Within PBEsol on HSE06 geometries, Sn on In's site with added H (charge +2; 7.1 Å into the amorphous In3GaZn2O8 from the interface; nearest its centre are O at 1.1 Å, H at 1.5 Å and Sn at 1.5 Å) in a stack of amorphous Al2O3 on amorphous In3GaZn2O8 (remark: atoms' shifts narrowly missed their lab check; one small model of the interface) is found to have an initial-state ΔBE(In 3d) due to the defect (single atom, higher ΔBE of 2 site types 2.7 Å from defect center) of 0.78 eV, an initial-state O 1s XPS shift produced by the defect at a single atomic site 2.9 Å from its center of 0.46 eV, an initial-state In 3d XPS shift produced by the defect at a single atomic site 2.9 Å from its center of 0.48 eV, an initial-state O 1s XPS shift produced by the defect at a single atomic site 3.0 Å from its center of 0.66 eV, an initial-state Zn 2p XPS shift produced by the defect at a single atomic site 3.3 Å from its center of 0.53 eV and an initial-state O 1s XPS shift produced by the defect at a single atomic site 3.3 Å from its center of 0.51 eV.
Within PBEsol on HSE06 geometries, an O vacancy with added 2 F (charge 0; 1.3 Å into the amorphous InGaZnO4 from the interface; nearest its centre are F at 1.1 Å, F at 1.3 Å and In at 2.3 Å) in a stack of bilayer of a-SiO2 on top of a-InGaZnO4 (remark: atoms' shifts narrowly missed their lab check; one small model of the interface) is found to have an initial-state ΔBE(In 3d) due to the defect (single atom, lower ΔBE of 2 site types 2.3 Å from defect center) of 0.20 eV, an initial-state ΔBE(In 3d) due to the defect (single atom, higher ΔBE of 2 site types 2.3 Å from defect center) of 0.27 eV, an initial-state In 3d XPS shift produced by the defect at a single atomic site 2.6 Å from its center of 0.16 eV, an initial-state O 1s XPS shift produced by the defect at a single atomic site 2.7 Å from its center of 0.36 eV, an initial-state ΔBE(O 1s) due to the defect (single atom, lower ΔBE of 2 site types 2.9 Å from defect center) of 0.04 eV and an initial-state ΔBE(O 1s) due to the defect (single atom, higher ΔBE of 2 site types 2.9 Å from defect center) of 0.16 eV.
An O vacancy with added N (charge +3; spin moment 2 μB; 2.7 Å into the amorphous InGaZnO4 from the interface; nearest its centre are N at 0.0 Å, O at 1.2 Å and Ga at 2.0 Å) in a stack of bilayer of a-Al2O3 on top of a-InGaZnO4 was studied in PBEsol on HSE06 geometries (remark: atoms' shifts narrowly missed their lab check; one small model of the interface; includes a wider rearrangement of the stack; atoms move off their sites), where its initial-state In 3d XPS shift produced by the defect at a single atomic site 3.1 Å from its center equals 0.81 eV, its initial-state ΔBE(O 1s) due to the defect (single atom, lower ΔBE of 2 site types 3.2 Å from defect center) equals 0.40 eV, its initial-state ΔBE(O 1s) due to the defect (single atom, higher ΔBE of 2 site types 3.2 Å from defect center) equals 0.51 eV, its initial-state ΔBE(O 1s) due to the defect (single atom, lower ΔBE of 2 site types 3.3 Å from defect center) equals 0.60 eV, its initial-state ΔBE(O 1s) due to the defect (single atom, higher ΔBE of 2 site types 3.3 Å from defect center) equals 1.39 eV and its initial-state Zn 2p XPS shift produced by the defect at a single atomic site 3.4 Å from its center equals 0.22 eV.